| Formula | Symmetry | Functional | Remark | Highest optical phonon frequency at Γ [cm⁻¹] |
|---|---|---|---|---|
| lanthanum magnesium molybdenum oxide La₄MgMo₂O₁₂ | P1̄ | r²SCAN+U | without LO-TO splitting | 740 |